crystal, symmetry, functional, result
Zr2WSi2, P4/mbm, DFT (r2SCAN), DOS(EF) 0.28 per eV per atom
TaNiRuPt, Pmmm, DFT (r2SCAN), log-log slope of magnetic moment versus volume 2.50; bulk modulus (K) 273 GPa
NiIr2Pt, I-4m2, DFT (r2SCAN), L* 89; a* coordinate in CIELAB color space -1; yellowness (b*) 1; C* (CIELAB color) 1
CsIn5Te8, C2/m, r²SCAN+rVV10, DOS-weighted average of E − E_VBM over occupied Te 5s states -10.63 eV; Te 5p electron count per atom (filled states) 4.4; DOS-weighted average of E − E_VBM over occupied Te 5p states -2.06 eV
SrYIn, P4/nmm, DFT (r2SCAN), interband ε2 at 0.5 eV 19; interband ε2 at 0.75 eV 17; interband ε2 at 1 eV 27; interband ε2 at 1.25 eV 18; interband ε2 at 1.5 eV 13; interband ε2 at 2 eV 11
NaAgPuCl5, C2/c, r²SCAN+rVV10, calculated bandgap energy 1.00 eV
Rb3Y3PuO8, R-3m, DFT (r2SCAN), hole effective mass in the ab plane 4.9 m0
Ag2SeO4 (silver selenate), Fddd, DFT (r2SCAN), energy separation ΔE to the next valence band 0.00 eV